First-principles data

When a P_i center in Ti2N in P42/mnm, No. 136 (most stable site, P takes a site of N and pushes that atom out, P next to 6 Ti, host N displaced off the lattice sites, P taken from P2 gas) is calculated with RPBE on rescaled r²SCAN geometries (remark: not checked against measurements; the lowest interstitial has a host atom off its site, which may take a high barrier to reach; in the undisturbed crystal it would dissolve less, bind to vacancies more strongly and perhaps move faster), the energy of solution ΔE_sol (ZPE not included) is 0.04 eV and the solution energy E_sol with r²SCAN ZPE is 0.10 eV.